DFT results

Within LAK on r2SCAN geometries, an O atom (bonded to 1 In and 2 Ga; 2.32 Å from the defect) at interstitial H (charge -1; as H on metal; nearest metals Ga at 1.6 Å, In at 2.1 Å, Ga at 2.8 Å, Ga at 2.8 Å and Ga at 2.8 Å) in amorphous InGaO_x (In/Ga = 1/2) (remark: such values missed their lab check; a learned potential made the glass; usually not the lowest form at this charge) is found to have a quadrupole coupling C_Q of ¹⁷O of 4.56 MHz.

Within RPBE, the Au-decorated bcc Mo Σ3(110) twist GB (1 solute atom per 0.84 nm²) (remark: only its sign in r2SCAN was checked against measurements) is found to have a Rice-Wang change in the work of separation per solute atom (negative if embrittling) (solute at its most stable site on either fracture surface) of -1.53 eV.

Within r2SCAN+rVV10 + harmonic transition-state theory on rescaled r2SCAN geometries and vibrations, bromine interstitial migration in intermetallic AuAl2 [Fm-3m, no. 225] (HBr and H2 partial pressures of 1 bar each, dilute-solution approximation, compound formation neglected) (remark: not checked against measurements; the lowest interstitial has a host atom off its site, which may take a high barrier to reach; in the undisturbed crystal it would dissolve less, bind to vacancies much more strongly and perhaps move faster; the barrier differs much at the rougher settings that chose the path; reaching this path from the most stable site may cost more) is found to have a log10 of the permeability in atoms/(m s) (100 °C) of -38.5, a log10 of the permeability in atoms/(m s) (400 °C) of -13.6 and a log10 of the permeability in atoms/(m s) (800 °C) of -2.0.

Within r2SCAN on HSE06 geometries, iridium incorporated on the gallium sublattice (Ir_Ga) in gallium nitride (GaN) (charge 0, spin 1, about Cs symmetry, nucleus: Ga with 4 N at 1.94 to 1.97 Å, 3.26 Å from the atom with the most spin) is found to have a quadrupole coupling eQVzz/h of ⁶⁹Ga of 6.70 MHz and a net spin on the atom (in its Voronoi cell) of 0.005 electrons.

Within DD-RSH-CAM + a hydrogenic model with r2SCAN's band mass, an interstitial copper atom (Cu_i) in rock-salt PbSe [Fm-3m, no. 225] (remark: a lower state may be missing; spin-orbit coupling matters here, and is left out; less sure for a partly filled d or f shell; this method missed its lab check) is found to have a transition level above valence band (+1/0) of 0.54 eV and a transition level below conduction band (+1/0) of 0.00 eV.

A Ga atom (bonded to 5 O; 3.90 Å from the defect) at an O vacancy with one H 2.1 Å away (charge -1; as H on metal; the missing O was bonded to 1 In and 2 Ga; the metals nearest to the vacant site are Ga at 1.6 Å, Ga at 1.6 Å, In at 2.3 Å, Ga at 3.5 Å and Ga at 3.8 Å) in In-Ga-Zn oxide (amorphous, 2:3:1 metal atomic ratio) was studied in r2SCAN (remark: such values missed their lab check; a learned potential made the glass; metals trap two of the electrons, and in HSE06 such forms are almost never as stable as charge +1), where its quadrupole coupling C_Q of ⁷¹Ga equals -35.8 MHz and its field-gradient asymmetry η equals 0.58.

The reaction Ta-O-H* + SiH(NMe2)3 → Ta-O-SiH(NMe2)2* + HNMe2 (next cycle's ligand exchange; following O-H* + TaCl5 → O-TaCl4* + HCl and then O-TaCl4* + H2O → O-TaCl3(OH)* + HCl and then O-TaCl3(OH)* + H2O → O-TaCl2(OH)2* + HCl and then O-TaCl2(OH)2* + H2O → O-TaCl(OH)3* + HCl and then O-TaCl(OH)3* + H2O → O-Ta(OH)4* + HCl; the grafted Ta is bonded to one O and one OH of the surface) on (101) surface of α-cristobalite SiO2 with 4.9 Q³ silanols per nm² (simulation cell of area 1.63 nm²) was studied in rev-vdW-DF2//r2SCAN+rVV10 (remark: r2SCAN+rVV10 missed its lab check on barriers; a barrierless path may exist; a higher saddle may lie on the way; the saddle covers only a later part of the step; the saddle covers only part of the step), where its reverse barrier (from the adsorbed products) equals 0.49 eV.

Within r2SCAN, Co migration by the interstitial mechanism in monoclinic ZrO2 [P21/c] (path: the lowest for long-range travel along one line, charge +2) (remark: a change of spin could lower the barrier; not checked against measurements) is found to have a migration barrier of 3.23 eV.